gas-phase oxidative addition IrCp(CO) + GeH4 → IrH(GeH3)Cp(CO); r²SCAN-D4//ωB97X-D3(BJ) (remark: the same calculation in ωB97M-V missed its lab check on activation energies; strong spin-orbit coupling is left out); ΔH‡(298 K) relative to separated reactants on the triplet surface: -1.0 kJ/mol
2H-WSe$_{2}$ (P63/mmc) substitutionally doped with phosphorus to 6.7×10²⁰ cm⁻³ (2.08% of the selenium sites), bulk layered crystal, periodic array of neutral dopants, at the undoped r2SCAN+rVV10 lattice, no spin-orbit coupling; HSE06 on r²SCAN+rVV10 geometries (remark: not checked against measurements); change in energy with doping of the lowest level arising from valence band edge splitting: -0.594 eV; spectral weight w of the lowest-lying state split from the VB edge: 11 %; shift caused by doping in the second lowest of the levels split from the top of the valence band: 0.175 eV; spectral weight in the next-to-lowest level arising from valence band edge splitting: 88 %
amorphous gallium-zinc oxide (1:5 Ga:Zn), O atom (bonded to 1 Ga and 3 Zn; 2.56 Å from the defect) at an O vacancy holding two H (charge +2; as one H on metal and a hydroxyl; the missing O was bonded to 1 Ga and 3 Zn; nearest metals Ga at 1.7 Å, Zn at 2.1 Å, Zn at 2.1 Å, Zn at 2.3 Å and Zn at 3.4 Å); LAK on r²SCAN geometries (remark: such values missed their lab check; a learned potential made the glass); C_Q(¹⁷O): -2.73 MHz
(101)-oriented alpha-cristobalite SiO$_{2}$ with 4.9 Q3 Si-OH surface sites per nm², band of the twist of CH2 bonded to C and O (mixed with the rock of CH3 bonded to C; one mode per cell) at the reacting site after the step O-H* + SiMe3(OEt) → O-SiMe2(OEt)* + CH4, 1.6 nm² cell; PBEsol (remark: not checked against measurements; the product may have lower forms; rough, from few k-points); infrared band strength per cell, summed over the two in-plane axes: 0.9 km/mol
fully hydrogen-passivated diamond(111) surface, one H on every top C, Mo atom (in ClMoO2; bonded to 2 O and Cl, and to C of the surface) of the adsorbed product of the step C-H* + MoO2Cl2 → C-MoO2Cl* + HCl, coverage 1.14 per nm²; r²SCAN ΔSCF on r²SCAN+rVV10 geometries (remark: not checked against measurements; the product may have lower forms; less sure, as electrons probably drifted into a level that the hole pulls down; less sure for a transition metal in a compound); Mo 3d5/2 core-level shift relative to Mo bonded to 2 O and 2 Cl in gas-phase MoO$_{2}$Cl$_{2}$: -4.11 eV; final-state component of the Mo 3d5/2 CLS vs Mo bonded to 2 O and 2 Cl in MoO$_{2}$Cl$_{2}$(g): -2.43 eV
clean (111) surface of silver, band of the antisymmetric C-H stretch of CH3 bonded to Si (6 modes per cell) at the reacting site after the step SiMe3(NMe2) → SiMe3* + NMe2*, 1.2 nm² cell; rev-vdW-DF2 (remark: the product may have lower forms); mean length of the bonds involved in the stretch: 1.103 angstrom
α-In$_{2}$Se$_{3}$-prototype monolayer GaInSe$_{2}$Te (top to bottom Se-In-Te-Ga-Se), the polar form is the one with its fourfold metal below, uniform polarization reversal at fixed lattice; PBEsol (remark: not checked against measurements; rough, as the gap is nearly or fully closed; the gap closes away from the polar form, so it's sensitive to the k-mesh); ΔE$_{sw}$ from the polar form: 214.36 meV per 5-atom cell; switching barrier back from the reversed form: 5.56 meV per 5-atom cell
dissociation step Ru(CH$_{2}$CHCHCH$_{2}$)(CO)$_{3}$(ad) → Ru(CO)$_{3}$(ad) + CH$_{2}$CHCHCH$_{2}$(ad) on Ru(0001) precovered with 1.9 × 10¹⁴ CH$_{2}$CHCHCH$_{2}$/cm², 1.59 nm² cell; optB88-vdW//rev-vdW-DF2 (remark: the same calculation in rev-vdW-DF2 missed its lab check on clean surfaces' barriers; a ligand is bound by another atom than usual); E$_{TS}$ − E$_{IS}$, with the adsorbed reactant as initial state: 0.97 eV
the aqueous reaction NH2OH + GeH(SiH3)3 → GeH(ONH2)(SiH3)2 + SiH4, undissociated molecules at 1 mol/L in pure water, no explicit solvent; ωB97M-V/C-PCM//B3LYP-D4 (remark: checked against only a few measurements); free-energy change ΔG from reactants to products at 25 °C: 11.6 kJ/mol
SiH$_{2}$I$_{2}$(ads) on Si-terminated t-WSi$_{2}$(112) (F precoverage = 14.5 nm⁻²), 1.24 nm² cell; r²SCAN+rVV10//rev-vdW-DF2 (remark: the same calculation in rev-vdW-DF2 missed its lab check on clean surfaces; the surface itself rearranges; the layer rearranges into a lower form than its reference; may include a further rebuilding of the surface); adsorption energy ΔE$_{ads}$ (exothermic negative): -0.54 eV; ΔE$_{ads}$ relative to the clean surface (positive = weaker adsorption): 0.12 eV
tetragonal strontium titanium trioxide (I4/mcm, No. 140), Mo dopant on a Ti site (MoTi), charge 0, spin 1, about C4h symmetry, nucleus: Ti with 6 O at 1.93 to 2.00 Å, 3.93 Å from the atom with the most spin, mean of 4 alike; DD-PBE0 on HSE06 geometries (remark: hardly checked against measurements for such a metal; much of the isotropic part may be the PAW potential's error; some of the distortion may be the host's own; the orbital term is left out, and may be large); isotropic hyperfine parameter a for ⁴⁷Ti: 1.20 MHz
gas-phase dissociative electron attachment e⁻ + Se(OH)(OtBu) → Se(OtBu)⁻ + OH; PBE0-D3(BJ)//ωB97X-D3(BJ) (remark: not checked against measurements); 0 K thermochemical limit for the reaction: 1.07 eV